Formula & Space group & Method & Valence-band spin-splitting energy [meV] & Valence-band spin-splitting constant [eV Å] & Conduction-band spin splitting Δ$_{c}$ [meV] & Conduction-band spin-splitting coefficient α [eV Å] \\
\hline
Br12 Ca5 Ge1 & C2/m & r2SCAN+SOC & 0.00 & 0.00 & 0.00 & 0.00 \\
Ba$_{3}$In$_{2}$Sb$_{4}$ (barium indium antimonide) & Pnnm & r2SCAN+SOC & 0.00 & 0.00 & 0.00 & 0.00 \\